DFT results

crystal  space group  system  functional  remark  result  experiment
Mn₃Pt₉B₅  Amm2, No. 38  -  DFT-PBE  -  largest single-site spin moment (m_max) 3.910 Bohr magnetons  -
Ca4NiMoO8  Cmmm  -  DFT-r2SCAN  -  largest single-site spin moment (m_max) 1.660 Bohr magnetons  -
rhodochrosite (manganous carbonate)  -  -  DFT-PBEsol  not the ground state  largest single-site spin moment (m_max) 4.174 Bohr magnetons  ordered moment = 5 μB (calcite, for Mn)
La₂NiO₄  Fmmm, No. 69  +1.5% shear deformation between [110] and [001]  DFT-PBE  -  largest single-site spin moment (m_max) 1.261 Bohr magnetons; elastic strain energy 0.598 meV atom⁻¹; shear stress τ 0.949 GPa  unstrained La2NiO4 (phase not stated): ordered moment = 1.68 μB (for Ni, neutron diffraction)